Computed values

V_O + F near the Al₂SiO₅/GaN(0001) interface, interface 1, GaN (0001) (Ga face)/amorphous Al₂SiO₅, d = 0.8 Å into the Al₂SiO₅ / HSE06 hybrid DFT (remark: one site in one model; not checked against measurements) / binding energy of F referenced to interstitial F (2.7 Å into the amorphous Al₂SiO₅), Fermi energy at the CBM of GaN, positive = bound 0.75 eV